Simulation summary

1. palladium cluster (n = 5) on a bare AlN(10-10) substrate, lowest-energy structure found, unreacted with the surface: rev-vdW-DF2 (remark: the same calculation in r2SCAN+rVV10 missed its lab check; a larger cell may hold a lower, longer shape) energy released per atom when isolated adatoms aggregate into the cluster (positive if exothermic) 0.44 eV, energy to remove one atom from the cluster as an isolated adatom 0.92 eV, energy per atom relative to the bulk metal 0.74 eV, Eb/n relative to isolated gas-phase atoms (positive = bound) 3.28 eV, E_frag (3 + 2 atoms, fragments adsorbed) 1.24 eV
2. 5-atom Ir cluster on TiN(111), with a full layer of O in the places of the next N, and H on one O in three, lowest-energy structure found, unreacted with the surface: RPBE (remark: the same calculation in r2SCAN+rVV10 missed its lab check; a larger cell may hold a lower, longer shape; rests on an intact structure that is metastable against reacting with the surface; an idealized termination) energy released per atom when isolated adatoms aggregate into the cluster (positive if exothermic) 2.94 eV, energy to remove one atom from the cluster as an isolated adatom 3.26 eV, energy per atom relative to the bulk metal 2.84 eV, Eb/n relative to isolated gas-phase atoms (positive = bound) 3.69 eV
3. Ru_4 supported on CH3-passivated Si(111), every top-layer Si atom capped by a single CH3, lowest-energy structure found, unreacted with the surface: r²SCAN+rVV10 (remark: this method missed its lab check; may include a change of the surface itself; an atom lies within the surface; includes the cost of raising sunken adatoms to the surface) energy released per atom when isolated adatoms aggregate into the cluster (positive if exothermic) -1.97 eV
4. W_2 cluster on α-cristobalite SiO2(101) (4.9 NH2/nm²), lowest-energy structure found, unreacted with the surface: rev-vdW-DF2 (remark: the same calculation in r2SCAN+rVV10 missed its lab check; may include a change of the surface itself; rests on an intact structure that is metastable against reacting with the surface; the surface is metastable, as it has a lower form) energy released per atom when isolated adatoms aggregate into the cluster (positive if exothermic) 2.31 eV, energy to remove one atom from the cluster as an isolated adatom 4.62 eV
5. a 3-atom Ti cluster on bare TaC(100), lowest form found, unreacted with the surface: r²SCAN+rVV10 (remark: this method missed its lab check) energy released per atom when isolated adatoms aggregate into the cluster (positive if exothermic) 0.60 eV, energy to remove one atom from the cluster as an isolated adatom 0.92 eV, energy per atom relative to the bulk metal 0.71 eV, Eb/n relative to isolated gas-phase atoms (positive = bound) 4.16 eV
6. cluster of 5 Sn atoms on Ru(0001), lowest-energy structure found, unreacted with the surface: RPBE (remark: the same calculation in r2SCAN+rVV10 missed its lab check) energy released per atom when isolated adatoms aggregate into the cluster (positive if exothermic) 0.12 eV, energy to remove one atom from the cluster as an isolated adatom 0.09 eV, Eb/n relative to isolated gas-phase atoms (positive = bound) 3.99 eV, E_frag (3 + 2 atoms, fragments adsorbed) 0.11 eV
7. a 5-atom Al cluster on monolayer h-BN, lowest form found, unreacted with the surface: DFT-PBEsol (remark: the same calculation in r2SCAN+rVV10 missed its lab check) energy released per atom when isolated adatoms aggregate into the cluster (positive if exothermic) 1.66 eV, energy to remove one atom from the cluster as an isolated adatom 2.39 eV, energy per atom relative to the bulk metal 1.79 eV, Eb/n relative to isolated gas-phase atoms (positive = bound) 2.02 eV, E_frag (3 + 2 atoms, fragments adsorbed) 3.13 eV
8. 3-atom Ni cluster on θ-TaN(0001) with a full layer of NH in the sites of the next N, lowest-energy structure found, unreacted with the surface: r²SCAN+rVV10 (remark: this method missed its lab check; a much lower form may have been missed; rests on an intact structure that is metastable against reacting with the surface; the program warned about an electronic state; the slab's magnetism may be an artefact; an idealized termination) energy released per atom when isolated adatoms aggregate into the cluster (positive if exothermic) 0.14 eV, energy to remove one atom from the cluster as an isolated adatom 0.87 eV, energy per atom relative to the bulk metal 2.06 eV, Eb/n relative to isolated gas-phase atoms (positive = bound) 2.79 eV